| formula | space group | case | theory | remark | magnetic moment per atom [μ_B/atom] |
|---|---|---|---|---|---|
| SrEuAu₂Zn₄Ge₂ | Amm2 | - | PBEsol+SOC | - | 0.7 |
| MoMnAs | F4̄3m | (110) facet, d_slab = 11.9 Å | r²SCAN+rVV10 | doubtful | 0.2 |